Relaxed structures from a DFT study of Si on P's site at the P core of the 30° Shockley partial in AlP (F-43m)

They can include metastable forms and reference structures, such as a clean host or a free molecule. Learned potentials proposed many of the starting structures, and made any amorphous part.

The defect in the dipole's cell (Al288P287Si, charge -1), relaxed in r2SCAN:
576
Lattice="20.7067 -18.9869 0.9243 19.6401 18.9869 -0.847 0 0 15.4947" pbc="T T T"
P 12.066 9.083 -0.365
Al 27.743 9.873 -0.305
P 16.603 5.925 -0.201
P 23.322 5.913 -0.172
Al 18.843 6.705 -0.169
Al 25.552 6.7 -0.226
P 18.818 9.076 -0.182
P 25.52 9.067 -0.229
Al 14.319 9.865 -0.249
Al 21.056 9.862 -0.178
P 14.346 12.241 -0.224
Al 23.291 13.025 -0.174
Al 23.391 3.544 -0.117
P 21.058 12.233 -0.142
Al 16.596 13.029 -0.15
P 16.66 15.401 -0.062
P 23.32 15.395 -0.099
Al 14.694 0.398 0.048
Al 21.282 0.385 0.026
Al 18.911 16.207 -0.041
P 12.542 -0.434 0.128
Al 25.949 -2.759 0.215
Al 12.536 -2.805 0.272
P 28.295 -6.704 0.368
P 30.561 -3.473 0.36
Al 10.364 -6.074 0.457
Al 30.541 -5.867 0.456
P 10.39 -3.764 0.458
P 8.102 -6.763 0.571
Al 5.902 -2.777 0.672
Al 32.831 -2.723 0.792
P 5.919 -0.397 0.831
Al 3.772 0.424 0.934
P 39.804 -0.405 1.027
Al 37.586 0.394 1.089
P 33.002 -0.367 1.177
P 4.079 2.786 1.164
Al 6.356 3.561 1.226
P 6.415 5.935 1.329
Al 33.313 3.613 1.416
P 33.353 5.975 1.455
Al 8.681 6.683 1.492
Al 10.941 9.898 1.55
P 11.025 2.707 1.598
P 31.086 2.919 1.57
P 13.213 5.915 1.643
Al 28.885 6.759 1.598
P 28.87 9.116 1.616
P 9.239 -0.589 1.666
Al 13.26 3.538 1.713
P 26.674 5.925 1.705
Al 15.461 6.703 1.722
P 15.449 9.077 1.7
Al 24.406 9.86 1.716
P 24.401 12.228 1.747
P 29.004 -0.42 1.847
P 17.8 2.761 1.823
P 24.513 2.757 1.825
Al 20.034 3.547 1.834
Al 26.734 3.552 1.758
P 19.968 5.917 1.775
Al 22.203 6.703 1.764
P 22.173 9.073 1.755
Al 17.694 9.864 1.752
P 17.71 12.237 1.788
Al 19.951 13.029 1.804
Al 24.649 0.388 1.934
P 20.003 15.402 1.888
Al 22.243 16.207 1.862
P 15.737 -0.398 2.034
P 22.426 -0.406 1.966
Al 11.336 0.365 1.983
Al 17.95 0.395 1.984
P 18.09 -16.217 2.128
Al 20.323 -15.417 2.091
P 20.328 -3.559 2.102
Al 15.847 -2.767 2.134
Al 22.563 -2.773 2.105
P 20.391 -13.043 2.167
Al 22.633 -12.255 2.175
Al 15.938 -12.237 2.224
P 15.942 -9.869 2.249
P 22.655 -9.88 2.201
Al 18.173 -9.084 2.204
Al 24.9 -9.094 2.243
P 18.152 -6.714 2.187
P 24.892 -6.721 2.215
Al 20.385 -5.929 2.17
P 13.632 -3.57 2.227
P 27.096 -3.558 2.19
Al 29.336 -2.733 2.227
Al 31.062 0.644 2.17
Al 13.672 -5.939 2.269
Al 27.138 -5.928 2.282
Al 9.235 -2.87 2.309
P 29.408 -9.91 2.379
Al 11.471 -9.114 2.38
P 11.459 -6.759 2.414
P 31.668 -6.697 2.424
Al 6.988 -5.969 2.516
Al 33.928 -5.938 2.627
P 7.005 -3.608 2.568
Al 7.262 0.383 2.638
P 33.982 -3.565 2.713
Al 36.251 -2.782 2.805
P 2.733 -0.404 2.879
Al 0.528 0.403 2.929
P 36.462 -0.414 3.003
Al 34.242 0.363 3.101
P 7.533 2.722 3.147
P 34.391 2.754 3.318
Al 32.241 6.742 3.413
Al 9.818 3.455 3.467
Al 30.033 3.678 3.542
P 9.817 5.855 3.459
P 29.994 6.027 3.53
P 12.065 9.078 3.509
Al 12.061 6.688 3.558
Al 25.557 6.713 3.645
P 25.528 9.082 3.643
Al 14.316 9.867 3.626
Al 27.754 9.887 3.565
P 14.406 2.752 3.691
P 27.855 2.758 3.686
Al 16.654 3.541 3.741
P 16.595 5.913 3.673
P 23.328 5.919 3.699
Al 18.838 6.701 3.705
P 18.818 9.073 3.691
Al 21.058 9.864 3.696
P 14.337 12.245 3.652
P 21.069 12.238 3.73
Al 16.588 13.028 3.726
Al 23.305 13.033 3.699
Al 27.965 0.371 3.819
P 21.166 2.757 3.779
Al 23.391 3.549 3.754
P 16.643 15.401 3.819
P 23.359 15.409 3.773
Al 18.892 16.204 3.835
P 19.095 -0.404 3.913
P 25.742 -0.406 3.901
Al 14.544 0.389 3.934
Al 21.308 0.39 3.893
P 21.427 -16.209 4.024
Al 23.676 -15.413 4.031
Al 19.204 -2.771 4.032
P 12.296 -0.41 4.049
Al 16.972 -15.425 4.078
P 17.039 -13.046 4.147
P 23.749 -13.039 4.116
Al 19.272 -12.253 4.11
P 19.289 -9.878 4.138
Al 21.528 -9.09 4.135
P 21.512 -6.718 4.115
Al 17.032 -5.932 4.127
Al 23.754 -5.933 4.138
P 16.982 -3.564 4.064
P 23.7 -3.564 4.063
Al 25.94 -2.766 4.096
Al 26 -12.251 4.179
P 26.033 -9.873 4.194
Al 14.827 -9.092 4.198
P 14.808 -6.726 4.188
P 28.298 -6.699 4.242
P 30.573 -3.462 4.229
Al 12.492 -2.775 4.152
P 12.605 -9.891 4.285
Al 28.286 -9.088 4.292
Al 10.312 -5.92 4.332
Al 30.545 -5.862 4.328
P 10.262 -3.522 4.345
P 8.097 -6.736 4.443
Al 5.963 -2.786 4.546
Al 32.865 -2.752 4.655
P 6.213 -0.409 4.652
Al 3.956 0.395 4.773
Al 31.125 0.643 4.761
P 39.739 -0.407 4.914
Al 37.527 0.396 4.98
P 4.115 2.767 5.028
P 33.191 -0.43 5.07
Al 6.382 3.541 5.08
P 6.426 5.92 5.189
Al 33.337 3.616 5.281
P 33.362 5.977 5.332
Al 8.684 6.684 5.362
Al 10.941 9.898 5.422
P 10.981 2.68 5.5
P 31.128 2.898 5.456
P 13.201 5.897 5.521
Al 28.881 6.768 5.48
P 28.868 9.124 5.49
Al 13.241 3.516 5.598
Al 26.725 3.556 5.609
P 19.969 5.915 5.647
P 26.671 5.929 5.574
Al 15.453 6.693 5.595
Al 22.204 6.701 5.636
P 15.445 9.069 5.571
P 22.172 9.07 5.628
Al 17.692 9.859 5.624
Al 24.405 9.855 5.59
P 24.395 12.222 5.626
P 17.804 2.76 5.692
P 24.506 2.758 5.694
Al 20.038 3.546 5.706
P 17.711 12.233 5.657
Al 19.952 13.028 5.673
Al 22.245 16.211 5.723
P 15.748 -0.406 5.841
P 22.408 -0.409 5.85
P 29.183 -0.356 5.752
Al 17.96 0.393 5.824
Al 24.622 0.389 5.818
P 20.007 15.402 5.751
P 18.074 -16.215 6.003
Al 20.311 -15.415 5.967
P 20.385 -13.041 6.041
Al 20.385 -5.93 6.047
P 20.327 -3.561 5.983
Al 15.854 -2.774 5.989
Al 22.56 -2.774 5.982
Al 15.944 -12.235 6.099
Al 22.626 -12.247 6.05
P 15.945 -9.868 6.128
P 22.655 -9.873 6.075
Al 18.175 -9.084 6.081
Al 24.901 -9.086 6.12
P 18.152 -6.715 6.067
P 24.9 -6.711 6.089
Al 13.681 -5.951 6.126
P 13.641 -3.583 6.062
P 27.12 -3.537 6.061
Al 29.366 -2.697 6.1
Al 11.239 0.367 6.058
P 29.409 -9.911 6.25
Al 11.472 -9.117 6.219
P 11.461 -6.76 6.215
Al 27.147 -5.913 6.155
P 31.665 -6.697 6.297
Al 6.982 -5.986 6.404
Al 9.202 -2.896 6.402
Al 33.924 -5.937 6.51
P 6.977 -3.627 6.482
P 33.969 -3.564 6.609
Al 36.237 -2.776 6.689
P 2.766 -0.396 6.677
Al 7.117 0.413 6.717
Al 0.549 0.403 6.755
P 36.42 -0.406 6.916
Al 34.202 0.413 7.037
P 7.502 2.753 7.044
P 9.207 -0.586 7.089
P 34.393 2.784 7.204
P 9.809 5.868 7.336
Al 32.235 6.751 7.283
Al 9.802 3.475 7.365
Al 30.009 3.634 7.391
P 29.999 5.996 7.393
Al 12.059 6.692 7.434
P 12.065 9.081 7.381
Al 27.745 9.873 7.442
P 16.6 5.922 7.546
Al 25.553 6.702 7.521
P 25.521 9.07 7.518
Al 14.318 9.863 7.498
P 14.345 12.239 7.523
Al 27.987 0.416 7.637
P 14.43 2.756 7.562
P 27.825 2.78 7.55
Al 23.392 3.545 7.63
Al 16.666 3.553 7.611
P 23.323 5.915 7.575
Al 18.842 6.704 7.577
P 18.817 9.074 7.564
Al 21.055 9.861 7.569
P 21.056 12.232 7.604
Al 16.595 13.027 7.597
Al 23.29 13.02 7.575
P 23.309 15.391 7.65
P 25.769 -0.397 7.748
P 21.164 2.755 7.654
P 16.657 15.399 7.684
Al 18.907 16.206 7.705
P 19.061 -0.401 7.79
Al 14.695 0.399 7.784
Al 21.285 0.386 7.773
P 21.435 -16.21 7.887
Al 23.686 -15.416 7.892
P 16.966 -3.558 7.94
P 23.708 -3.558 7.935
Al 19.193 -2.769 7.906
P 12.533 -0.447 7.871
Al 16.978 -15.418 7.96
P 17.042 -13.042 8.024
P 23.752 -13.042 7.98
Al 26.006 -12.266 8.045
Al 19.273 -12.25 7.987
P 19.293 -9.876 8.013
Al 21.53 -9.088 8.01
P 21.517 -6.716 7.989
Al 17.023 -5.929 8.002
Al 23.757 -5.928 8.011
Al 12.558 -2.822 8.019
Al 25.949 -2.759 7.963
P 26.034 -9.884 8.064
Al 14.818 -9.088 8.072
P 14.794 -6.719 8.066
P 28.294 -6.704 8.115
P 30.56 -3.473 8.107
P 12.587 -9.87 8.156
Al 28.284 -9.092 8.164
Al 10.364 -6.081 8.196
Al 30.541 -5.868 8.203
P 10.399 -3.756 8.199
P 8.103 -6.76 8.319
Al 5.888 -2.793 8.433
Al 32.83 -2.723 8.539
P 5.932 -0.41 8.568
Al 3.774 0.426 8.673
P 39.797 -0.405 8.771
Al 37.581 0.395 8.834
P 33 -0.368 8.925
P 4.087 2.784 8.911
Al 6.368 3.548 8.979
P 6.419 5.925 9.072
Al 33.313 3.612 9.164
P 33.352 5.975 9.203
Al 8.68 6.688 9.243
P 31.086 2.919 9.317
Al 28.886 6.758 9.345
Al 10.941 9.899 9.297
P 9.254 -0.597 9.368
P 11.029 2.712 9.351
P 13.215 5.917 9.392
P 15.449 9.077 9.447
P 28.871 9.116 9.362
Al 13.269 3.542 9.467
Al 26.734 3.552 9.506
P 19.968 5.916 9.521
P 26.674 5.925 9.451
Al 15.463 6.704 9.471
Al 22.203 6.702 9.511
P 22.173 9.072 9.502
Al 17.694 9.864 9.5
Al 24.406 9.859 9.464
P 17.709 12.236 9.535
P 24.399 12.227 9.496
P 29.004 -0.42 9.595
P 17.801 2.761 9.568
P 24.513 2.757 9.571
Al 20.035 3.547 9.58
Al 19.949 13.028 9.552
P 19.999 15.401 9.634
Al 22.237 16.206 9.614
P 22.426 -0.406 9.714
Al 11.364 0.379 9.732
Al 17.949 0.394 9.725
Al 24.649 0.388 9.682
Al 20.321 -15.416 9.838
P 15.732 -0.399 9.77
P 18.088 -16.216 9.875
P 20.39 -13.043 9.914
Al 22.631 -12.254 9.922
P 22.654 -9.88 9.948
P 18.152 -6.715 9.937
Al 20.386 -5.928 9.919
P 20.329 -3.559 9.851
P 27.096 -3.558 9.937
Al 15.852 -2.769 9.878
Al 22.563 -2.772 9.853
Al 31.062 0.644 9.919
Al 15.938 -12.237 9.973
P 15.942 -9.869 9.998
Al 18.173 -9.084 9.953
Al 24.899 -9.092 9.99
P 24.892 -6.719 9.962
Al 13.677 -5.944 10.015
Al 27.137 -5.928 10.029
P 13.638 -3.574 9.977
Al 29.336 -2.733 9.974
P 29.407 -9.908 10.125
Al 11.473 -9.117 10.121
Al 9.233 -2.907 10.057
P 11.462 -6.761 10.15
P 31.668 -6.697 10.17
Al 6.987 -5.975 10.27
P 6.999 -3.612 10.321
Al 33.928 -5.938 10.374
Al 7.235 0.391 10.389
P 33.981 -3.565 10.46
Al 36.251 -2.782 10.552
P 2.728 -0.405 10.611
Al 0.524 0.404 10.668
P 36.461 -0.414 10.75
Al 34.241 0.363 10.849
P 7.547 2.719 10.9
P 34.39 2.755 11.066
Al 9.836 3.467 11.232
P 9.818 5.864 11.204
Al 32.24 6.744 11.16
Al 30.032 3.678 11.29
P 29.993 6.028 11.277
Al 12.065 6.694 11.309
P 12.067 9.083 11.255
Al 27.753 9.884 11.312
P 14.414 2.757 11.439
P 27.855 2.758 11.434
P 16.598 5.916 11.421
P 23.327 5.917 11.446
Al 25.556 6.711 11.392
P 18.819 9.074 11.438
P 25.526 9.079 11.391
Al 14.318 9.87 11.373
Al 21.058 9.864 11.443
P 14.338 12.247 11.399
P 21.165 2.757 11.526
Al 16.659 3.544 11.488
Al 23.39 3.547 11.501
Al 18.84 6.702 11.452
P 21.067 12.237 11.477
Al 16.589 13.03 11.474
Al 23.303 13.032 11.45
P 23.355 15.407 11.52
P 25.741 -0.406 11.649
Al 21.304 0.389 11.639
Al 27.965 0.371 11.567
P 16.643 15.402 11.566
Al 18.892 16.204 11.584
P 19.089 -0.403 11.658
Al 14.546 0.392 11.673
P 21.427 -16.209 11.768
Al 16.971 -15.424 11.826
Al 23.677 -15.413 11.779
P 16.979 -3.562 11.813
P 23.7 -3.564 11.811
Al 19.202 -2.771 11.779
Al 25.94 -2.766 11.844
P 12.305 -0.404 11.782
P 17.039 -13.046 11.895
P 23.75 -13.039 11.86
Al 19.272 -12.252 11.859
Al 26.001 -12.251 11.922
P 19.289 -9.878 11.887
P 26.033 -9.873 11.937
Al 14.826 -9.09 11.946
Al 21.527 -9.09 11.882
P 14.806 -6.725 11.938
P 21.512 -6.718 11.863
Al 17.03 -5.93 11.875
Al 23.754 -5.933 11.886
Al 12.487 -2.772 11.896
P 12.603 -9.888 12.032
Al 28.286 -9.087 12.04
P 28.299 -6.699 11.989
P 30.573 -3.461 11.976
Al 10.314 -5.93 12.07
Al 30.545 -5.861 12.075
P 10.269 -3.546 12.075
P 8.097 -6.742 12.192
Al 5.96 -2.787 12.311
Al 32.866 -2.751 12.402
P 6.183 -0.409 12.383
Al 3.943 0.395 12.508
Al 31.125 0.644 12.51
P 39.742 -0.406 12.658
Al 37.529 0.396 12.726
P 33.192 -0.429 12.819
P 4.111 2.768 12.772
Al 6.377 3.547 12.833
P 6.425 5.927 12.928
Al 33.336 3.619 13.029
P 33.36 5.98 13.08
Al 8.686 6.685 13.113
P 11.015 2.719 13.234
P 31.128 2.9 13.203
Al 28.88 6.768 13.228
P 28.868 9.123 13.238
Al 10.941 9.9 13.17
Al 13.253 3.54 13.345
P 13.214 5.917 13.269
P 26.67 5.928 13.322
Al 15.461 6.705 13.344
P 15.45 9.079 13.318
Al 24.401 9.848 13.338
P 17.804 2.76 13.441
P 24.504 2.757 13.442
Al 26.724 3.555 13.357
P 19.968 5.914 13.395
Al 22.203 6.698 13.384
P 22.168 9.065 13.376
Al 17.696 9.864 13.372
P 17.713 12.237 13.405
P 24.387 12.211 13.374
Al 19.954 13.031 13.421
P 29.183 -0.356 13.5
Al 20.037 3.545 13.453
P 20.008 15.403 13.499
Al 22.248 16.213 13.473
P 15.742 -0.402 13.588
P 22.404 -0.409 13.597
Al 17.954 0.393 13.571
Al 24.619 0.388 13.566
P 18.075 -16.215 13.749
Al 20.311 -15.415 13.713
P 20.324 -3.56 13.731
Al 15.844 -2.77 13.737
Al 22.558 -2.774 13.73
P 20.386 -13.041 13.788
Al 15.944 -12.233 13.847
Al 22.628 -12.247 13.797
P 22.656 -9.873 13.822
Al 18.174 -9.082 13.829
P 18.15 -6.713 13.816
P 24.9 -6.711 13.836
Al 20.383 -5.929 13.795
P 13.63 -3.576 13.812
P 27.12 -3.537 13.808
Al 29.366 -2.697 13.847
Al 11.226 0.385 13.789
P 15.943 -9.866 13.877
Al 24.902 -9.087 13.866
Al 13.674 -5.943 13.874
Al 27.148 -5.913 13.903
P 29.41 -9.91 13.997
Al 11.47 -9.113 13.967
P 11.457 -6.758 13.964
P 31.666 -6.696 14.044
Al 9.208 -2.877 14.135
Al 6.972 -5.991 14.152
P 6.98 -3.648 14.226
Al 33.925 -5.936 14.258
P 33.971 -3.563 14.357
Al 36.239 -2.775 14.438
P 2.765 -0.395 14.424
Al 0.551 0.403 14.502
Al 7.1 0.43 14.456
P 36.425 -0.405 14.664
Si 9.215 -0.554 14.801
Al 34.205 0.413 14.785
P 7.479 2.782 14.792
P 34.395 2.785 14.951
Al 32.234 6.755 15.032
Al 9.795 3.458 15.097
Al 30.009 3.635 15.139
P 9.81 5.862 15.082
P 29.999 5.997 15.141
Al 12.056 6.693 15.18
P 14.434 2.759 15.309
P 27.824 2.78 15.298
Al 27.986 0.416 15.384
P 21.162 2.754 15.403
Al 16.666 3.555 15.359
P 19.056 -0.4 15.539
P 25.768 -0.398 15.495
P 21.434 -16.21 15.633
Al 23.685 -15.416 15.639
Al 16.98 -15.418 15.707
P 23.753 -13.042 15.726
Al 19.275 -12.25 15.734
P 21.517 -6.716 15.736
Al 17.018 -5.925 15.749
P 16.96 -3.555 15.687
P 23.708 -3.559 15.682
Al 19.187 -2.768 15.654
P 17.043 -13.042 15.771
Al 26.007 -12.265 15.79
P 19.293 -9.877 15.76
P 26.034 -9.883 15.811
Al 14.815 -9.083 15.82
Al 21.53 -9.088 15.757
P 14.789 -6.714 15.813
Al 23.758 -5.929 15.758
P 12.584 -9.866 15.906
Al 28.286 -9.093 15.912
